Simulation summary

At the GAM level, CoRh2Ti (space group C2/m) (remark: doubtful) shows a cell volume per atom of 13.8 Å3/atom.
At the DFT-PBEsol level, the (100) surface of Al5NiPtBa (space group Imm2) (10.3 Å thick film) shows a surface energy σ of 1.36 J/m^2.
At the rev-vdW-DF2 level, SrKSb (space group P63/mmc) shows a hole conductivity effective mass (directional harmonic mean) of 0.137 m₀.
According to r2SCAN+rVV10, the (010) surface of CoZr2Ge2 (space group C2/m) (7.9 Å thick film) has a calculated energy gap of 0.00 eV.
According to DFT-PBEsol, Cu substituting for Mn in Mn2Co4AlGe (space group R-3m) (1 in 8) has an electronic density of states near the Fermi level (within about 0.4 eV) of 0.618 states/eV per atom, a spin polarization around the Fermi energy of 40.04 %, a net μ_spin per cell of 32.12 μ_B and a maximum spin magnetic moment on a single atom of 2.756 μ_B.
According to r2SCAN+D3(BJ), a two-dimensional structure of TiS2 (space group R3m) (2L) (remark: doubtful) has an IP of 6.69 eV.
At the SOGGA level, the (100) surface of Nb6Mo (space group C2/m) (5.1 Å film) (remark: doubtful: it includes the strain energy of another functional's geometry) shows a surface energy σ of 2.80 J/m^2.
According to DFT (r2SCAN), the (11-20) surface of InMg2N (space group P63/mmc) (4.8 Å thick film) has a surface energy σ of 1.29 J/m^2.